Simulation summary

| compound | symmetry | case | method | remark | result |
|---|---|---|---|---|---|
| zinc-blende GeSi | - | substitutional Pd impurity at the Si site (Pd_{Si}) | G0W0 from r2SCAN + r2SCAN relaxation energies | less sure for a partly filled d or f shell; not converged with the cell's size; not checked against measurements | (-/0) defect level above the top of the valence band 0.81 eV |
| oxygen interstitial (O_i) in a-In-Ga-Zn-O with In:Ga:Zn = 1:1:2 | - | at a site where it rests at charge 0 as a peroxide ion, with O bonded to Zn at 1.98 Å, In at 2.30 Å, In at 2.33 Å, and O bonded to Zn at 2.05 Å, Zn at 2.30 Å | DFT-HSE06 | a learned potential made the glass; not checked against measurements, and a related check on crystals missed; one site in one model | (2-/0) defect level above the top of the valence band 1.10 eV |
| wurtzite GaN | P63mc | Cr on Ga's site | G0W0 from r2SCAN + r2SCAN relaxation energies | less sure for a partly filled d or f shell; a charge may not be stable; an unsure finite-size correction; the host's gap may be too narrow; not converged with the cell's size; not checked against measurements | (2+/3+) defect level above the top of the valence band 0.12 eV |
| monoclinic HfO2 | P21/c | Nb on Hf's site next to a vacancy of O, on the O site with 3 Hf neighbours at a mean 2.08 Å, net spin 1 μB at charge -2 and 2 μB at charge -3, in a metastable form at charge -2 | HISS | the spin is unsure; this method missed its lab check | (3-/2-) defect level above the top of the valence band 6.02 eV; (3-/2-) defect level below the bottom of the conduction band 0.56 eV |
| carbon | Fd3̄m, no. 227 | O–O defect pair (O_{C}–O_{C}), ground-state structure at each charge state q | DD-r2SCAN | the spin is unsure | (0/+) defect level above the top of the valence band 2.17 eV; pressure dependence of the (+1/0) level above EV, d(ET − EV)/dP 11 meV/GPa; pressure coefficient of the (+1/0) transition level relative to the conduction band, as depth below the CBM -6 meV/GPa |
| bromellite (beryllia) | - | substitutional Sb impurity at the Be site (Sb_{Be}) | r2SCAN with HSE06 band edges | the host's gap may be too narrow | (0/+) defect level above the top of the valence band 6.08 eV; (0/+) defect level below the bottom of the conduction band 3.48 eV; (-/0) defect level above the top of the valence band 6.71 eV; (-/0) defect level below the bottom of the conduction band 2.85 eV; (2-/-) defect level above the top of the valence band 7.63 eV; (2-/-) defect level below the bottom of the conduction band 1.94 eV |
| Al₇ScN₈ | Cm, no. 8 | substitutional P impurity at the N site (P_{N}), ordered alloy, Wyckoff position 2a, coordinated by 4 Al at an average distance of 1.94 Å | r2SCAN with HSE06 band edges + a polaron self-interaction correction | may be too deep; the host's gap may be too narrow | (0/+) defect level above the top of the valence band 1.24 eV; (0/+) defect level below the bottom of the conduction band 4.10 eV |
| one N atom replacing one O atom in amorphous In-Ga oxide (In:Ga atomic ratio 2:1) | - | on a host O site, original nearest neighbours Ga (1.87 Å), Ga (1.92 Å) and In (2.24 Å) | DFT-r2SCAN | a learned potential made the glass; not checked against measurements, and a related check on crystals missed; one site in one model; may include the glass's own relaxation | (-/+) defect level above the top of the valence band 1.35 eV |
| interstitial O in amorphous In-Zn oxide (In:Zn = 5:1) | - | at a site where it rests at charge 0 as a peroxide ion, with O bonded to Zn at 2.05 Å, In at 2.30 Å, In at 2.37 Å, and O bonded to In at 2.12 Å, In at 2.23 Å, In at 2.39 Å | DFT-r2SCAN | a learned potential made the glass; not checked against measurements, and a related check on crystals missed; one site in one model; in a larger cell the conduction band may take its electrons | (2-/0) defect level above the top of the valence band 0.49 eV |
| 4H-silicon carbide | P6₃mc, no. 186 | Fe interstitial defect (Feᵢ), ground-state structure at each charge state q | DFT-r2SCAN | not checked against measurements | (0/+) defect level above the top of the valence band 1.11 eV; pressure dependence of the (+1/0) level above EV, d(ET − EV)/dP 2 meV/GPa; pressure coefficient of the (+1/0) transition level relative to the conduction band, as depth below the CBM 1 meV/GPa |
| B-tantalum(V) oxide | - | substitutional Mg impurity at the Ta site (Mg_{Ta}) | r2SCAN with HSE06 band edges | the host's gap is unsure; the carriers probably lie mostly on the host's atoms | (0/+) defect level above the top of the valence band 1.27 eV; (0/+) defect level below the bottom of the conduction band 3.47 eV |
| β-Ga2O3 | C2/m | interstitial F | DFT-HSE06 | a lower state may be missing; the guest may have taken a host atom's site; the host's gap may be too narrow; this method missed its lab check | (+/2+) defect level above the top of the valence band 1.05 eV; (+/2+) defect level below the bottom of the conduction band 3.18 eV; (-/+) defect level above the top of the valence band 1.92 eV; (-/+) defect level below the bottom of the conduction band 2.31 eV |
| 1T-hafnium disulphide | - | substitutional Sn impurity at the S site (Sn_{S}) | DFT-HSE06 | a charge may not be stable | (-/0) defect level above the top of the valence band 1.77 eV; (-/0) defect level below the bottom of the conduction band 0.06 eV |
| calcium fluoride | Fm3̄m, no. 225 | substitutional Sc impurity at the Ca site (Sc_{Ca}) | r2SCAN with HSE06 band edges | less sure for a partly filled d or f shell; the host's gap may be too narrow; this method missed its lab check | (0/+) defect level above the top of the valence band 7.59 eV; (0/+) defect level below the bottom of the conduction band 1.85 eV |
| alpha-quartz GeO2 | P3121 | interstitial C | DFT-HSE06 | a lower state may be missing; the host's gap may be too narrow; not converged with the cell's size; this method missed its lab check | (2+/4+) defect level above the top of the valence band 2.18 eV; (2+/4+) defect level below the bottom of the conduction band 3.67 eV |
| β-silicon nitride | P6₃/m, no. 176 | Pt interstitial defect (Ptᵢ), ground-state structure at each charge state q | DFT-r2SCAN | not checked against measurements | (2-/0) defect level above the top of the valence band 3.32 eV; pressure dependence of the (0/-2) level above EV, d(ET − EV)/dP 3 meV/GPa; pressure coefficient of the (0/-2) transition level relative to the conduction band, as depth below the CBM 11 meV/GPa |
| Zr on Mo's site beside a vacancy of Te in free-standing monolayer 2H-MoTe2 | - | - | r2SCAN+rVV10 + SOC | such values missed their lab check | (2-/-) defect level above the top of the valence band 1.02 eV; (2-/-) defect level below the bottom of the conduction band 0.02 eV; vacuum-referenced (-1/-2) charge transition level -3.93 eV |
| monoclinic zirconium oxide | P2₁/c, no. 14 | substitutional Li impurity at the Zr site (Li_{Zr}), net magnetization 1 μB (q = 0), 0 μB (q = -1) | DFT-HSE06 | - | (-/0) defect level above the top of the valence band 1.61 eV; (-/0) defect level below the bottom of the conduction band 3.68 eV |
| AlSb | F-43m | Ti on Al's site | DFT-HSE06 | spin-orbit coupling matters here, and is left out; less sure for a partly filled d or f shell; a charge may not be stable; this method missed its lab check | (0/+) defect level above the top of the valence band 0.07 eV; (0/+) defect level below the bottom of the conduction band 1.68 eV |
| 3R-MoS2 | R3m | interstitial As | r2SCAN+rVV10 with HSE06 band edges | a lower state may be missing | (-/+) defect level above the top of the valence band 0.65 eV; (-/+) defect level below the bottom of the conduction band 0.78 eV |
| bixbyite In2O3 | Ia-3 | interstitial W | DFT-HSE06 | a lower state may be missing; spin-orbit coupling matters here, and is left out; a less sure level; less sure for a partly filled d or f shell; the host's gap may be too narrow; this method missed its lab check | (4+/5+) defect level above the top of the valence band 1.69 eV; (4+/5+) defect level below the bottom of the conduction band 0.91 eV |
| rutile stannic oxide | - | substitutional Mn impurity at the Sn site (Mn_{Sn}), ground-state structure at each charge state q | DFT-r2SCAN | one charge would lose its carrier to a band; not checked against measurements | (0/+) defect level above the top of the valence band -0.14 eV; pressure dependence of the (+1/0) level above EV, d(ET − EV)/dP -2 meV/GPa; pressure coefficient of the (+1/0) transition level relative to the conduction band, as depth below the CBM 55 meV/GPa |
| rhombohedral aluminum trifluoride | - | substitutional S impurity at the F site (S_{F}) | DFT-HSE06 | the host's gap may be too narrow; not checked against measurements | (0/+) defect level above the top of the valence band 3.90 eV; (0/+) defect level below the bottom of the conduction band 6.63 eV; (-/0) defect level above the top of the valence band 6.40 eV; (-/0) defect level below the bottom of the conduction band 4.14 eV |
| bismuth adatom on a free-standing trigonal-prismatic (2H) MoSe₂ monolayer | - | - | r2SCAN+rVV10 + SOC | its spin or shape changed in this method; such values missed their lab check | (0/+) defect level above the top of the valence band 0.21 eV; (0/+) defect level below the bottom of the conduction band 1.25 eV; vacuum-referenced (+1/0) charge transition level -5.27 eV; (-/0) defect level above the top of the valence band 1.86 eV; (-/0) defect level below the bottom of the conduction band -0.39 eV; vacuum-referenced (0/-1) charge transition level -3.62 eV |
| AlIn₃As₄ | P4̄3m, no. 215 | substitutional Cr impurity at the Al site (Cr_{Al}), ordered alloy | DD-RSH-CAM | spin-orbit coupling matters here, and is left out; less sure for a partly filled d or f shell; this method missed its lab check | (-/0) defect level above the top of the valence band 0.38 eV; (-/0) defect level below the bottom of the conduction band 0.78 eV |
| In atom inserted into amorphous Al₃O₃N | - | cell average, taking the minimum-energy configuration from each cell | PBEsol on r2SCAN geometries | not checked against measurements; a learned potential made the glass; charge or spin leaves the guest in some cells; this method may prefer other sites; inside a band | (0/+) defect level above the top of the valence band 3.15 eV |
| monolayer penta-PdS₂ (free-standing) containing O_S | - | - | dielectric-dependent range-separated hybrid r2SCAN | such values missed their lab check | (0/+) defect level above the top of the valence band 0.18 eV; (0/+) defect level below the bottom of the conduction band 2.57 eV; vacuum-referenced (+1/0) charge transition level -6.35 eV |
| h-BN | P63/mmc | interstitial Zn | DD-RSH-CAM | a lower state may be missing; this method missed its lab check | (+/2+) defect level above the top of the valence band 3.30 eV; (+/2+) defect level below the bottom of the conduction band 3.43 eV; (0/+) defect level above the top of the valence band 3.88 eV; (0/+) defect level below the bottom of the conduction band 2.85 eV; (-/0) defect level above the top of the valence band 6.05 eV; (-/0) defect level below the bottom of the conduction band 0.68 eV |
| Al₇BN₈ | Cm, no. 8 | substitutional Y impurity at the Al site (Y_{Al}), alloy with ordered site occupancy, 4b crystallographic site with 4 adjacent nitrogen atoms, 1.90 Å away on average | DFT-HSE06 | the carriers may be the host's own; the host's gap may be too narrow | (0/2+) defect level above the top of the valence band 1.21 eV; (0/2+) defect level below the bottom of the conduction band 3.84 eV; (2-/0) defect level above the top of the valence band 4.47 eV; (2-/0) defect level below the bottom of the conduction band 0.59 eV |
| tetragonal lead titanium oxide | - | substitutional Zn impurity at the Ti site (Zn_{Ti}) | r2SCAN with HSE06 band edges + a polaron self-interaction correction | may be too deep; the host's gap is unsure | (2-/-) defect level above the top of the valence band 0.26 eV; (2-/-) defect level below the bottom of the conduction band 2.80 eV |
| ZnTe | F-43m | Ge on Te's site | r2SCAN+rVV10 with HSE06 band edges | spin-orbit coupling matters here, and is left out; may be too deep | (0/+) defect level above the top of the valence band 0.26 eV; (0/+) defect level below the bottom of the conduction band 2.06 eV |
| intralayer interstitial Ga_i in unsupported monolayer GaTe | - | - | DFT-HSE06 | such values missed their lab check | (-/+) defect level above the top of the valence band 1.42 eV; (-/+) defect level below the bottom of the conduction band 0.75 eV; vacuum-referenced (+1/-1) charge transition level -4.31 eV |